DFT results

Compound	System	Theory	Remark	Result
Hf0.5Zr0.5O2 in space group Pca2₁ (No. 29)	0 GPa, one Hf16Zr16O64 quasirandom supercell, lowest of the unconstrained ferroelectric switching paths found, 32 formula units	LDA	not checked against measurements	switching barrier E_b 55.9 meV per formula unit
Ge-doped polar orthorhombic (Pca2_1) ZrO2 with Ge on 6.25% of the cation sites and uncompensated vacancies on 3.12% of the O sites	stress-free boundary conditions, one quasirandom Zr30Ge2O62 simulation cell, whole-cell polarization switching that swaps polar and spacer layers	GGA-PBEsol	not checked against measurements	switching barrier E_b 43.5 meV per formula unit; energy of the switched state referenced to the as-built state, dopants staying on the same sites 35.6 meV per formula unit; switched charge density along c divided by two (P_s) 41.4 μC/cm2
polar orthorhombic ZrO2 (space group 29) with cation-site Sr at 3.12% and compensating O vacancies on 1.56% of the O sublattice	(111) layer under equibiaxial strain of -1%, one Zr31SrO63 special quasi-random cell, domain-wall-free polarization reversal through the tetragonal phase	r²SCAN	not checked against measurements	switching barrier E_b 41.9 meV per formula unit; energy of the switched state referenced to the as-built state, dopants staying on the same sites 29.3 meV per formula unit; switched charge density along c divided by two (P_s) 48.5 μC/cm2
Ge-alloyed polar Pca2₁ ZrO2 with Ge on 9.38% of cation sites	0 GPa, one Zr29Ge3O64 quasirandom supercell, lowest of the unconstrained ferroelectric switching paths found, 32 formula units	r²SCAN+rVV10	not checked against measurements; the polar phase is strongly distorted; the path passes a structure below both polar states	switching barrier E_b 0.9 meV per formula unit
Te-alloyed polar Pca2₁ ZrO2 with Te on 12.5% of cation sites	cell relaxed to zero stress, single Zr28Te4O64 SQS, all units switched together through Pbcm, oxygen penetrating the cation planes	r²SCAN	not checked against measurements	switching barrier E_b 160.6 meV per formula unit; energy of the switched state referenced to the as-built state, dopants staying on the same sites -1.4 meV per formula unit; switched charge density along c divided by two (P_s) 75.2 μC/cm2
HfO2 (polar orthorhombic, Pca2_1) co-doped with Al on 12.5% and Ce on 6.25% of cation sites, with charge-compensating vacancies on 3.12% of the O sublattice	cell relaxed to zero stress, single Hf26Al4Ce2O62 SQS, all units switched together through Pbcm, oxygen penetrating the cation planes	LDA	not checked against measurements	switching barrier E_b 167.0 meV per formula unit; energy of the switched state referenced to the as-built state, dopants staying on the same sites 10.1 meV per formula unit; switched charge density along c divided by two (P_s) 81.0 μC/cm2
polar orthorhombic ZrO2 (space group 29) with cation-site Ca at 3.12% and compensating O vacancies on 1.56% of the O sublattice	(111) film, ε_xx = ε_yy = -2%, single SQS cell (Zr31CaO63), lowest unconstrained switching pathway found, 32 f.u. switched	LDA	not checked against measurements	switching barrier E_b 20.2 meV per formula unit
polar orthorhombic HfO2 (space group 29) with cation-site Sr at 6.25% and compensating O vacancies on 3.12% of the O sublattice	0 GPa, one Hf30Sr2O62 quasirandom supercell, lowest of the unconstrained ferroelectric switching paths found, 32 formula units	r²SCAN	not checked against measurements	switching barrier E_b 28.2 meV per formula unit
oxygen-deficient ferroelectric o-phase HfO2 (Pca2_1), uncompensated, O-site vacancy fraction 3.12%	polarization flipped uniformly in a stress-free Hf32O62 cell, polar layers and nonpolar spacers trading roles	GGA-PBEsol	not checked against measurements; another path to the same state is lower	switching barrier E_b 111.4 meV per formula unit
polar orthorhombic ZrO2 (space group 29) with cation-site Mg at 3.12% and compensating O vacancies on 1.56% of the O sublattice	(111) film, +1% biaxial strain, Zr31MgO63 SQS cell, homogeneous polarization switching via Pbcm with O crossing the cation planes	LDA	not checked against measurements	switching barrier E_b 136.5 meV per formula unit; energy of the switched state referenced to the as-built state, dopants staying on the same sites -0.3 meV per formula unit; switched charge density along c divided by two (P_s) 66.9 μC/cm2
wurtzite Ga0.75Sc0.25N containing 8.33 at.% gadolinium relative to total cations	0 GPa, one Ga32Sc12Gd4N48 quasirandom supercell, lowest of the unconstrained ferroelectric switching paths found, 48 formula units	HSE06 on r²SCAN+rVV10 geometries	not checked against measurements	switching barrier E_b 72.0 meV per formula unit
boron-doped wurtzite AlN, 16.7% of cation sites, column-ordered along the c direction	stress-free conditions, Al40B8N48 computational cell, concerted polarization reversal of the whole cell via the layered hexagonal geometry	r²SCAN	not checked against measurements	switching barrier E_b 397.3 meV per formula unit; energy of the switched state referenced to the as-built state, dopants staying on the same sites 0.0 meV per formula unit
wurtzite-type GaN with magnesium substituted on 4.17% and silicon on 4.17% of the cation sites	σ = 0, Ga44Mg2Si2N48 SQS (one configuration), homogeneous P reversal, wurtzite → h-BN-like → inverted wurtzite	GGA-PBEsol	not checked against measurements	switching barrier E_b 450.0 meV per formula unit; energy of the switched state referenced to the as-built state, dopants staying on the same sites 0.5 meV per formula unit; switched charge density along c divided by two (P_s) 134.1 μC/cm2
polar orthorhombic Hf0.5Zr0.5O2 (space group 29) with cation-site Y at 6.25% and compensating O vacancies on 1.56% of the O sublattice	(111) layer under equibiaxial strain of +3%, one Hf15Zr15Y2O63 special quasi-random cell, domain-wall-free polarization reversal through the tetragonal phase	r²SCAN+rVV10	not checked against measurements; the tetragonal structure is distorted	switching barrier E_b 14.2 meV per formula unit; energy of the switched state referenced to the as-built state, dopants staying on the same sites 7.7 meV per formula unit; switched charge density along c divided by two (P_s) 37.8 μC/cm2; OOP spontaneous polarization 21.2 μC/cm2
wurtzite-type GaN with calcium substituted on 16.7% and germanium on 16.7% of the cation sites	0 GPa, one Ga32Ca8Ge8N48 quasirandom supercell, lowest of the unconstrained ferroelectric switching paths found, 48 formula units	HSE06 on r²SCAN+rVV10 geometries	not checked against measurements	switching barrier E_b 75.9 meV per formula unit
polar orthorhombic (Pca21) Hf0.5Zr0.5O2 with Gd on 6.25% of the cation sites and compensating vacancies on 1.56% of the O sites	(001) film at +3% biaxial strain, one quasi-random Hf15Zr15Gd2O63 cell, uniform polarization reversal with oxygen crossing the cation planes, through Pbcm	r²SCAN+rVV10	not checked against measurements	switching barrier E_b 154.7 meV per formula unit; energy of the switched state referenced to the as-built state, dopants staying on the same sites 6.2 meV per formula unit; switched charge density along c divided by two (P_s) 71.7 μC/cm2
wurtzite AlN with 8.33% In on the cation sublattice, the In atoms occupying only every other basal plane	stress-free conditions, Al44In4N48 computational cell, concerted polarization reversal of the whole cell via the layered hexagonal geometry	HSE06 on r²SCAN+rVV10 geometries	not checked against measurements	switching barrier E_b 280.1 meV per formula unit
HfO2 in space group Pca2₁ (No. 29)	(011) film, ε_biax = 0%, homogeneous ferroelectric switching with a tetragonal intermediate structure	r²SCAN+rVV10	not checked against measurements	switching barrier E_b 87.6 meV per formula unit; switched charge density along c divided by two (P_s) 53.9 μC/cm2; OOP spontaneous polarization 38.0 μC/cm2
wurtzite Ga0.75Sc0.25N with Lu on 4.17% of the cation sites	stress-free, one quasi-random Ga34Sc12Lu2N48 cell, lowest unconstrained path found for polarization reversal in 48 formula units	r²SCAN+rVV10	not checked against measurements	switching barrier E_b 88.5 meV per formula unit
Lu,Ta-codoped polar orthorhombic ZrO2 (Pca2₁) with 6.25% Lu and 6.25% Ta on the cation sites	cell relaxed to zero stress, single Zr28Lu2Ta2O64 SQS, all units switched together through Pbcm, oxygen penetrating the cation planes	HSE06 on r²SCAN+rVV10 geometries	not checked against measurements	switching barrier E_b 161.6 meV per formula unit
Ga,Nb-codoped polar orthorhombic HfO2 (Pca2₁) with 12.5% Ga and 12.5% Nb on the cation sites	stress-free boundary conditions, one quasirandom Hf24Ga4Nb4O64 simulation cell, whole-cell polarization switching that swaps polar and spacer layers	r²SCAN+rVV10	not checked against measurements	switching barrier E_b 30.7 meV per formula unit; energy of the switched state referenced to the as-built state, dopants staying on the same sites 12.0 meV per formula unit; switched charge density along c divided by two (P_s) 43.8 μC/cm2
wurtzite GaN containing 33.3 at.% scandium relative to total cations	film orientation (0001), biaxial strain -2%, one Ga32Sc16N48 SQS, switching path: uniform, via layered hexagonal	LDA	not checked against measurements	switching barrier E_b 442.7 meV per formula unit; energy of the switched state referenced to the as-built state, dopants staying on the same sites 0.6 meV per formula unit
polar orthorhombic (Pca21) HfO2 with Cd on 3.12% of the cation sites and compensating vacancies on 1.56% of the O sites	stress-free, one quasi-random Hf31CdO63 cell, uniform polarization reversal with oxygen crossing the cation planes, through Pbcm	HSE06 on r²SCAN+rVV10 geometries	not checked against measurements	switching barrier E_b 193.7 meV per formula unit
polar orthorhombic HfO2 (space group 29) with cation-site Mn at 3.12% and compensating O vacancies on 1.56% of the O sublattice	stress-free, one Hf31MnO63 SQS, homogeneous ferroelectric reversal along the tetragonal-mediated path	LDA	not checked against measurements	switching barrier E_b 62.7 meV per formula unit; energy of the switched state referenced to the as-built state, dopants staying on the same sites 10.5 meV per formula unit; switched charge density along c divided by two (P_s) 52.9 μC/cm2
ZrO2 (polar orthorhombic, Pca2_1) co-doped with Y on 6.25% and Ti on 3.12% of cation sites, with charge-compensating vacancies on 1.56% of the O sublattice	cell relaxed to zero stress, single Zr29Y2TiO63 SQS, all units switched together through Pbcm, oxygen penetrating the cation planes	r²SCAN	not checked against measurements	switching barrier E_b 132.6 meV per formula unit; energy of the switched state referenced to the as-built state, dopants staying on the same sites 5.2 meV per formula unit; switched charge density along c divided by two (P_s) 68.5 μC/cm2
Hf0.5Zr0.5O2 (polar orthorhombic, Pca2_1) co-doped with La on 6.25% and Sc on 6.25% of cation sites, with charge-compensating vacancies on 3.12% of the O sublattice	0 GPa, one Hf14Zr14La2Sc2O62 quasirandom supercell, lowest of the unconstrained ferroelectric switching paths found, 32 formula units	GGA-PBEsol	not checked against measurements; the polar phase is strongly distorted	switching barrier E_b 77.0 meV per formula unit
ZrO2 in space group Pca2₁ (No. 29)	biaxial strain 0% in the (111) film plane, domain-wall-free switching along the path that swaps polar and spacer layers	GGA-PBEsol	not checked against measurements	switching barrier E_b 42.0 meV per formula unit; switched charge density along c divided by two (P_s) 54.5 μC/cm2
wurtzite Al0.67Sc0.33N with compensating vacancies on 2.08% of the cation sites and compensating vacancies on 2.08% of the N sites	stress-free, one quasi-random Al31Sc16N47 cell, uniform polarization reversal through the layered hexagonal structure	r²SCAN	not checked against measurements	switching barrier E_b 64.1 meV per formula unit; energy of the switched state referenced to the as-built state, dopants staying on the same sites -3.6 meV per formula unit
polar orthorhombic HfO2 (space group 29) with cation-site Yb at 6.25% and compensating O vacancies on 1.56% of the O sublattice	cell relaxed to zero stress, single Hf30Yb2O63 SQS, all units switched together through Pbcm, oxygen penetrating the cation planes	r²SCAN	not checked against measurements	switching barrier E_b 179.2 meV per formula unit; energy of the switched state referenced to the as-built state, dopants staying on the same sites 2.7 meV per formula unit; switched charge density along c divided by two (P_s) 68.4 μC/cm2
Y,Nb-codoped polar orthorhombic ZrO2 (Pca2₁) with 12.5% Y and 12.5% Nb on the cation sites	stress-free, one Zr24Y4Nb4O64 SQS, homogeneous ferroelectric reversal along the tetragonal-mediated path	r²SCAN+rVV10	not checked against measurements	switching barrier E_b 23.8 meV per formula unit; energy of the switched state referenced to the as-built state, dopants staying on the same sites -2.3 meV per formula unit; switched charge density along c divided by two (P_s) 52.5 μC/cm2
Ga,Ta-codoped polar orthorhombic Hf0.5Zr0.5O2 (Pca2₁) with 12.5% Ga and 12.5% Ta on the cation sites	cell relaxed to zero stress, single Hf12Zr12Ga4Ta4O64 SQS, all units switched together through Pbcm, oxygen penetrating the cation planes	r²SCAN+rVV10	not checked against measurements	switching barrier E_b 134.3 meV per formula unit; energy of the switched state referenced to the as-built state, dopants staying on the same sites 1.5 meV per formula unit; switched charge density along c divided by two (P_s) 80.1 μC/cm2
polar orthorhombic (Pca21) HfO2 with Al on 6.25% of the cation sites and compensating vacancies on 1.56% of the O sites	(001) film at 0% biaxial strain, one quasi-random Hf30Al2O63 cell, lowest unconstrained path found for polarization reversal in 32 formula units	r²SCAN	not checked against measurements	switching barrier E_b 26.0 meV per formula unit